Relaxed structures from a DFT study of ZrN (Fm-3m); in uniaxial strain normal to (110)

They can include metastable forms, forms that only their symmetry keeps from distorting, and reference structures, such as a clean host or a free molecule. Many lattices were held, and may come from another functional.

The crystal (ZrN), relaxed in r2SCAN with its uniaxial tensile strain held at 1.2% and no other strain:
{"group": "Immm", "cell": {"a": 3.243, "b": 3.282, "c": 4.586}, "sites": [["N", "2c", 0, 0, 0.5], ["Zr", "2a", 0, 0, 0]]}

The crystal (ZrN), relaxed in r2SCAN with its uniaxial tensile strain held at 3% and no other strain:
{"group": "Immm", "cell": {"a": 3.243, "b": 3.34, "c": 4.586}, "sites": [["N", "2c", 0, 0, 0.5], ["Zr", "2a", 0, 0, 0]]}

The crystal (ZrN), relaxed in r2SCAN with its uniaxial tensile strain held at 6% and no other strain:
{"group": "Immm", "cell": {"a": 3.243, "b": 3.437, "c": 4.586}, "sites": [["N", "2c", 0, 0, 0.5], ["Zr", "2a", 0, 0, 0]]}

The crystal (ZrN), relaxed in r2SCAN with its uniaxial tensile strain held at 9% and no other strain:
{"group": "Immm", "cell": {"a": 3.243, "b": 3.535, "c": 4.586}, "sites": [["N", "2c", 0, 0, 0.5], ["Zr", "2a", 0, 0, 0]]}

The crystal (ZrN), relaxed in r2SCAN with its uniaxial tensile strain held at 12% and no other strain:
{"group": "Immm", "cell": {"a": 3.243, "b": 3.632, "c": 4.586}, "sites": [["N", "2c", 0, 0, 0.5], ["Zr", "2a", 0, 0, 0]]}

The crystal (ZrN), relaxed in r2SCAN with its uniaxial tensile strain held at 15% and no other strain:
{"group": "Immm", "cell": {"a": 3.243, "b": 3.729, "c": 4.586}, "sites": [["N", "2c", 0, 0, 0.5], ["Zr", "2a", 0, 0, 0]]}

The crystal (ZrN), relaxed in r2SCAN with its uniaxial tensile strain held at 18% and no other strain:
{"group": "Immm", "cell": {"a": 3.243, "b": 3.827, "c": 4.586}, "sites": [["N", "2c", 0, 0, 0.5], ["Zr", "2a", 0, 0, 0]]}

The crystal (ZrN), relaxed in r2SCAN with its uniaxial tensile strain held at 21% and no other strain:
{"group": "Immm", "cell": {"a": 3.243, "b": 3.924, "c": 4.586}, "sites": [["N", "2c", 0, 0, 0.5], ["Zr", "2a", 0, 0, 0]]}

The crystal (ZrN), relaxed in r2SCAN with its uniaxial tensile strain held at 24% and no other strain:
{"group": "Immm", "cell": {"a": 3.243, "b": 4.021, "c": 4.586}, "sites": [["N", "2c", 0, 0, 0.5], ["Zr", "2a", 0, 0, 0]]}

The crystal (ZrN), relaxed in r2SCAN with its uniaxial tensile strain held at 27% and no other strain:
{"group": "Immm", "cell": {"a": 3.243, "b": 4.118, "c": 4.586}, "sites": [["N", "2b", 0, 0.5, 0.5], ["Zr", "2d", 0, 0.5, 0]]}

The crystal (ZrN), relaxed in r2SCAN with its uniaxial tensile strain held at 30% and no other strain:
{"group": "Immm", "cell": {"a": 3.243, "b": 4.216, "c": 4.586}, "sites": [["N", "2b", 0, 0.5, 0.5], ["Zr", "2d", 0, 0.5, 0]]}

The crystal (ZrN), relaxed in r2SCAN with its uniaxial tensile strain held at 33% and no other strain:
{"group": "Immm", "cell": {"a": 3.243, "b": 4.313, "c": 4.586}, "sites": [["N", "2b", 0, 0.5, 0.5], ["Zr", "2d", 0, 0.5, 0]]}

The crystal (ZrN), relaxed in r2SCAN with its uniaxial tensile strain held at 36% and no other strain:
{"group": "Immm", "cell": {"a": 3.243, "b": 4.41, "c": 4.586}, "sites": [["N", "2b", 0, 0.5, 0.5], ["Zr", "2d", 0, 0.5, 0]]}

The crystal (ZrN), relaxed in PBEsol with its uniaxial tensile strain held at 1.2% and no other strain:
{"group": "Immm", "cell": {"a": 3.22, "b": 3.258, "c": 4.553}, "sites": [["N", "2c", 0, 0, 0.5], ["Zr", "2a", 0, 0, 0]]}

The crystal (ZrN), relaxed in PBEsol with its uniaxial tensile strain held at 3% and no other strain:
{"group": "Immm", "cell": {"a": 3.22, "b": 3.316, "c": 4.553}, "sites": [["N", "2c", 0, 0, 0.5], ["Zr", "2a", 0, 0, 0]]}

The crystal (ZrN), relaxed in PBEsol with its uniaxial tensile strain held at 6% and no other strain:
{"group": "Immm", "cell": {"a": 3.22, "b": 3.413, "c": 4.553}, "sites": [["N", "2c", 0, 0, 0.5], ["Zr", "2a", 0, 0, 0]]}

The crystal (ZrN), relaxed in PBEsol with its uniaxial tensile strain held at 9% and no other strain:
{"group": "Immm", "cell": {"a": 3.22, "b": 3.509, "c": 4.553}, "sites": [["N", "2c", 0, 0, 0.5], ["Zr", "2a", 0, 0, 0]]}

The crystal (ZrN), relaxed in PBEsol with its uniaxial tensile strain held at 12% and no other strain:
{"group": "Immm", "cell": {"a": 3.22, "b": 3.606, "c": 4.553}, "sites": [["N", "2c", 0, 0, 0.5], ["Zr", "2a", 0, 0, 0]]}

The crystal (ZrN), relaxed in PBEsol with its uniaxial tensile strain held at 15% and no other strain:
{"group": "Immm", "cell": {"a": 3.22, "b": 3.703, "c": 4.553}, "sites": [["N", "2c", 0, 0, 0.5], ["Zr", "2a", 0, 0, 0]]}

The crystal (ZrN), relaxed in PBEsol with its uniaxial tensile strain held at 18% and no other strain:
{"group": "Immm", "cell": {"a": 3.22, "b": 3.799, "c": 4.553}, "sites": [["N", "2c", 0, 0, 0.5], ["Zr", "2a", 0, 0, 0]]}

The crystal (ZrN), relaxed in PBEsol with its uniaxial tensile strain held at 21% and no other strain:
{"group": "Immm", "cell": {"a": 3.22, "b": 3.896, "c": 4.553}, "sites": [["N", "2c", 0, 0, 0.5], ["Zr", "2a", 0, 0, 0]]}

The crystal (ZrN), relaxed in PBEsol with its uniaxial tensile strain held at 24% and no other strain:
{"group": "Immm", "cell": {"a": 3.22, "b": 3.992, "c": 4.553}, "sites": [["N", "2c", 0, 0, 0.5], ["Zr", "2a", 0, 0, 0]]}

The crystal (ZrN), relaxed in PBEsol with its uniaxial tensile strain held at 27% and no other strain:
{"group": "Immm", "cell": {"a": 3.22, "b": 4.089, "c": 4.553}, "sites": [["N", "2c", 0, 0, 0.5], ["Zr", "2a", 0, 0, 0]]}

The crystal (ZrN), relaxed in PBEsol with its uniaxial tensile strain held at 30% and no other strain:
{"group": "Immm", "cell": {"a": 3.22, "b": 4.186, "c": 4.553}, "sites": [["N", "2c", 0, 0, 0.5], ["Zr", "2a", 0, 0, 0]]}

The crystal (ZrN), relaxed in PBEsol with its uniaxial tensile strain held at 33% and no other strain:
{"group": "Immm", "cell": {"a": 3.22, "b": 4.282, "c": 4.553}, "sites": [["N", "2c", 0, 0, 0.5], ["Zr", "2a", 0, 0, 0]]}

The crystal (ZrN), relaxed in PBEsol with its uniaxial tensile strain held at 36% and no other strain:
{"group": "Immm", "cell": {"a": 3.22, "b": 4.379, "c": 4.553}, "sites": [["N", "2c", 0, 0, 0.5], ["Zr", "2a", 0, 0, 0]]}

The crystal (ZrN), relaxed in RPBE with its uniaxial tensile strain held at 1.2% and no other strain:
{"group": "Immm", "cell": {"a": 3.266, "b": 3.305, "c": 4.619}, "sites": [["N", "2c", 0, 0, 0.5], ["Zr", "2a", 0, 0, 0]]}

The crystal (ZrN), relaxed in RPBE with its uniaxial tensile strain held at 3% and no other strain:
{"group": "Immm", "cell": {"a": 3.266, "b": 3.364, "c": 4.619}, "sites": [["N", "2c", 0, 0, 0.5], ["Zr", "2a", 0, 0, 0]]}

The crystal (ZrN), relaxed in RPBE with its uniaxial tensile strain held at 6% and no other strain:
{"group": "Immm", "cell": {"a": 3.266, "b": 3.462, "c": 4.619}, "sites": [["N", "2c", 0, 0, 0.5], ["Zr", "2a", 0, 0, 0]]}

The crystal (ZrN), relaxed in RPBE with its uniaxial tensile strain held at 9% and no other strain:
{"group": "Immm", "cell": {"a": 3.266, "b": 3.56, "c": 4.619}, "sites": [["N", "2c", 0, 0, 0.5], ["Zr", "2a", 0, 0, 0]]}

The crystal (ZrN), relaxed in RPBE with its uniaxial tensile strain held at 12% and no other strain:
{"group": "Immm", "cell": {"a": 3.266, "b": 3.658, "c": 4.619}, "sites": [["N", "2c", 0, 0, 0.5], ["Zr", "2a", 0, 0, 0]]}

The crystal (ZrN), relaxed in RPBE with its uniaxial tensile strain held at 15% and no other strain:
{"group": "Immm", "cell": {"a": 3.266, "b": 3.756, "c": 4.619}, "sites": [["N", "2c", 0, 0, 0.5], ["Zr", "2a", 0, 0, 0]]}

The crystal (ZrN), relaxed in RPBE with its uniaxial tensile strain held at 18% and no other strain:
{"group": "Immm", "cell": {"a": 3.266, "b": 3.854, "c": 4.619}, "sites": [["N", "2c", 0, 0, 0.5], ["Zr", "2a", 0, 0, 0]]}

The crystal (ZrN), relaxed in RPBE with its uniaxial tensile strain held at 21% and no other strain:
{"group": "Immm", "cell": {"a": 3.266, "b": 3.952, "c": 4.619}, "sites": [["N", "2c", 0, 0, 0.5], ["Zr", "2a", 0, 0, 0]]}

The crystal (ZrN), relaxed in RPBE with its uniaxial tensile strain held at 24% and no other strain:
{"group": "Immm", "cell": {"a": 3.266, "b": 4.05, "c": 4.619}, "sites": [["N", "2c", 0, 0, 0.5], ["Zr", "2a", 0, 0, 0]]}

The crystal (ZrN), relaxed in RPBE with its uniaxial tensile strain held at 27% and no other strain:
{"group": "Immm", "cell": {"a": 3.266, "b": 4.148, "c": 4.619}, "sites": [["N", "2c", 0, 0, 0.5], ["Zr", "2a", 0, 0, 0]]}

The crystal (ZrN), relaxed in RPBE with its uniaxial tensile strain held at 30% and no other strain:
{"group": "Immm", "cell": {"a": 3.266, "b": 4.246, "c": 4.619}, "sites": [["N", "2c", 0, 0, 0.5], ["Zr", "2a", 0, 0, 0]]}

The crystal (ZrN), relaxed in RPBE with its uniaxial tensile strain held at 33% and no other strain:
{"group": "Immm", "cell": {"a": 3.266, "b": 4.344, "c": 4.619}, "sites": [["N", "2c", 0, 0, 0.5], ["Zr", "2a", 0, 0, 0]]}

The crystal (ZrN), relaxed in RPBE with its uniaxial tensile strain held at 36% and no other strain:
{"group": "Immm", "cell": {"a": 3.266, "b": 4.442, "c": 4.619}, "sites": [["N", "2c", 0, 0, 0.5], ["Zr", "2a", 0, 0, 0]]}
